First-principles data

Au2ZnGa2 [P63/mmc], Cd substituting for Au, 1 in 12
functional: rMS-RPBEl
remark: doubtful: it includes the strain energy of another functional's geometry
substitution energy: 0.97 eV

magnesium nitride [Ia-3], magnesium-site ruthenium (Ru_Mg), substituted fraction x = 1/24
functional: rev-vdW-DF2
remark: doubtful: it includes the strain energy of another functional's geometry
substitution energy: 4.55 eV